{"formula": "YGaF6", "sg": "No. 225", "xc": "AM05", "formation energy [eV per atom]": -3.34}